clean β-Si3N4(0001) surface, surface N atom (bonded to 2 Si, and to Si of the adsorbate; 0.1 Å below the adsorbate-free surface's top heavy atom) beside reacted SiH(NMe2)3 (split into C6H18N3Si (on N and Si) and H (on N)), coverage 0.67 per nm² | HSE06 ΔSCF on r2SCAN+rVV10 geometries (remark: its lab check passed, but had no case like this; the surface is metastable, as it has a lower form; other products may be lower) | core-level N 1s binding energy (from the vacuum level of the adsorbate-free surface, calibrated to one measured line): 403.23 eV | core-level N 1s binding-energy shift (relative to the substrate's own line): 0.57 eV